Compound, Space group, System, Functional, Remark, Result
4H-SiC, P63mc, "vacancy of Si next to interstitial O, 4H polytype, charge +1, spin 1/2, on the hexagonal site of Si, about Cs symmetry, nucleus: Si with 4 C at 1.87 to 1.90 Å, 4.57 Å from the atom with the most spin, mean of 2 alike", DFT-HSE06, "a lower, rearranged state exists", net spin on the atom (in its Voronoi cell) 0.007 electrons; net s spin on the atom (in its PAW sphere) 0.001 electrons; net p spin on the atom (in its PAW sphere) 0.003 electrons; net d spin on the atom (in its PAW sphere) 0.001 electrons
elemental silicon, -, "oxygen–hydrogen defect pair (O_i–H_i), charge 0, spin 1/2, about Cs symmetry, nucleus: Si with 4 Si at 2.35 to 2.36 Å, 3.51 Å from the atom with the most spin, mean of 2 alike", DD-PBE0 on HSE06 geometries, this charge is never the stable one; probably depends on the cell's size, net spin on the atom (in its Voronoi cell) 0.020 electrons
monoclinic hafnium dioxide, -, "fluorine–carbon defect pair (F_i–C_O), charge 0, spin 1/2, on the O site with 3 Hf at a mean 2.08 Å, about C1 symmetry, nucleus: Hf with 7 O at 2.04 to 2.22 Å, 3.29 Å from the atom with the most spin", DFT-HSE06, "a lower, rearranged state exists", net spin on the atom (in its Voronoi cell) 0.011 electrons; net s spin on the atom (in its PAW sphere) 0.001 electrons; net p spin on the atom (in its PAW sphere) 0.001 electrons; net d spin on the atom (in its PAW sphere) 0.010 electrons